First-principles data

With r2SCAN+rVV10 on rev-vdW-DF2 geometries, we obtain for lone hafnium atom on a free-standing one-layer 1H-TaS2 membrane with one missing S atom in the top face (remark: this method missed its lab check; noisy, as this method makes the sheet falsely magnetic) an E_bind at the most favourable binding site, free-atom reference, positive when bound of 6.59 eV, a saddle-point energy for permeation relative to the free atom of -4.50 eV, a lowest-energy-site energy with respect to an adatom on the pristine monolayer of 0.43 eV and an energy at the through-sheet saddle point with respect to an adatom on the defect-free sheet of 2.52 eV. Calculations on one Ru atom adsorbed on 6% biaxially tensile-strained free-standing pristine monolayer h-BN with HSE06+rVV10 on r2SCAN+rVV10 geometries (remark: the same calculation in r2SCAN+rVV10 missed its lab check) yield an E_bind at the most favourable binding site, free-atom reference, positive when bound of 1.36 eV and a saddle-point energy for permeation relative to the free atom of 1.95 eV. Calculations on the substitutional Ru-F pair (both on Cu sites) in cubic Cu (Fm-3m, No. 225) (108-site supercell, 2.26 Å apart, on lattice sites 2.53 Å apart, sharing 2 host neighbours) with RPBE on rescaled r2SCAN geometries (remark: the same calculation in r2SCAN missed its lab check on indium's pairs in Cu and Ag) yield a binding energy (positive for attraction) of -0.210 eV. With rev-vdW-DF2 on r2SCAN+rVV10 geometries, we obtain for Fe single atom on free-standing 1L 1T-PtSe2 with one V_Pt (remark: the same calculation in r2SCAN+rVV10 missed its lab check; may not be converged; the atom pulls one of the sheet's from its place; a much deeper state that heals the lattice may be missing) an E_bind at the most favourable binding site, free-atom reference, positive when bound of 7.20 eV and a lowest-energy-site energy with respect to an adatom on the pristine monolayer of -4.97 eV. With rev-vdW-DF2 on r2SCAN+rVV10 geometries, we obtain for one Re atom on free-standing monolayer 1H-WS2 with two S vacancies, one in each face and as close as they can be (remark: the same calculation in r2SCAN+rVV10 missed its lab check; a second code binds it more weakly) an E_bind at the most favourable binding site, free-atom reference, positive when bound of 4.23 eV and a saddle-point energy for permeation relative to the free atom of -1.58 eV. With RPBE on r2SCAN+rVV10 geometries, we obtain for one Pd atom on free-standing monolayer 1H-WSe2 with a vacancy of one W and three of its Se neighbours (cut from the upper face) (remark: the same calculation in r2SCAN+rVV10 missed its lab check) an E_bind at the most favourable binding site, free-atom reference, positive when bound of 3.82 eV, a saddle-point energy for permeation relative to the free atom of -3.05 eV, a lowest-energy-site energy with respect to an adatom on the pristine monolayer of -2.65 eV and an energy at the through-sheet saddle point with respect to an adatom on the defect-free sheet of -1.89 eV. Calculations on single In atom on freestanding 1H-MoS2 monolayer with two adjacent S column vacancies (four S atoms missing) with HSE06+rVV10 on r2SCAN+rVV10 geometries (remark: the same calculation in r2SCAN+rVV10 missed its lab check) yield an E_bind at the most favourable binding site, free-atom reference, positive when bound of 3.14 eV, a saddle-point energy for permeation relative to the free atom of -0.77 eV, a lowest-energy-site energy with respect to an adatom on the pristine monolayer of -1.65 eV and an energy at the through-sheet saddle point with respect to an adatom on the defect-free sheet of 0.72 eV. Calculations on lone vanadium atom on a free-standing one-layer 1H-MoS2 membrane with one missing S atom in the top face with rev-vdW-DF2 on r2SCAN+rVV10 geometries (remark: the same calculation in r2SCAN+rVV10 missed its lab check) yield an E_bind at the most favourable binding site, free-atom reference, positive when bound of 4.34 eV, a saddle-point energy for permeation relative to the free atom of -1.25 eV, a lowest-energy-site energy with respect to an adatom on the pristine monolayer of -1.69 eV and an energy at the through-sheet saddle point with respect to an adatom on the defect-free sheet of 1.41 eV. Calculations on Mn single atom on pristine 1H-phase WSe2 monolayer, free-standing with RPBE on r2SCAN+rVV10 geometries (remark: the same calculation in r2SCAN+rVV10 missed its lab check) yield an E_bind at the most favourable binding site, free-atom reference, positive when bound of -0.09 eV and a saddle-point energy for permeation relative to the free atom of 0.80 eV. With RPBE on r2SCAN+rVV10 geometries, we obtain for one tantalum atom on an unsupported 1T-HfSe2 monolayer with two selenium vacancies, one on each side, at the closest possible distance (remark: the same calculation in r2SCAN+rVV10 missed its lab check; the empty opening is metastable) an E_bind at the most favourable binding site, free-atom reference, positive when bound of 5.00 eV, a saddle-point energy for permeation relative to the free atom of -3.61 eV, a lowest-energy-site energy with respect to an adatom on the pristine monolayer of -0.61 eV and an energy at the through-sheet saddle point with respect to an adatom on the defect-free sheet of 0.77 eV. Calculations on one Li atom on a free-standing trigonal-prismatic (1H) WS2 monolayer lacking one S atom in the upper face and the S atom directly beneath it with r2SCAN+rVV10 (remark: this method missed its lab check) yield an E_bind at the most favourable binding site, free-atom reference, positive when bound of 2.38 eV, an adsorption energy at the most stable site relative to bulk Li, negative if more stable than the bulk of -0.76 eV and a lowest-energy-site energy with respect to an adatom on the pristine monolayer of -0.93 eV. With RPBE on r2SCAN+rVV10 geometries, we obtain for one Co atom on a free-standing trigonal-prismatic (1H) MoTe2 monolayer lacking one Te atom in the upper face and the Te atom directly beneath it (remark: the same calculation in r2SCAN+rVV10 missed its lab check) an E_bind at the most favourable binding site, free-atom reference, positive when bound of 2.83 eV, a saddle-point energy for permeation relative to the free atom of -2.59 eV, a lowest-energy-site energy with respect to an adatom on the pristine monolayer of -1.20 eV and an energy at the through-sheet saddle point with respect to an adatom on the defect-free sheet of -0.96 eV.